Simulation summary

According to PBE, the (11-20) surface of Sn2GeSi (R3m) (8.7 Å film, hydrogen-capped) has an E_vac − E_CBM of 3.73 eV.
According to PBE, the point defect Ta_{V} in a sheet of VTeSe (25% Ta) has a density of states within about 0.4 eV of the Fermi energy of 0.477 states/eV per atom, a spin polarization P close to the Fermi level of -13.89 %, a total magnetic moment per cell of 3.582 μB and a highest spin moment of any atom of 0.923 μB.
According to HSE06@PBE, a (100)-oriented surface of MgTaNbO6 (P-42_1m) (4.7 Å film) has a calculated band gap Eg of 5.05 eV.
At the PBE level, Mn3Si (Fm-3m) (remark: doubtful) shows a density of states within about 0.4 eV of the Fermi energy of 0.775 states/eV per atom, a spin polarization P close to the Fermi level of 81.57 % and a highest spin moment of any atom of 2.523 μB. Experimentally, it has an ordered moment of 1.7 μB (DO3, for Mn, B site, neutron diffraction).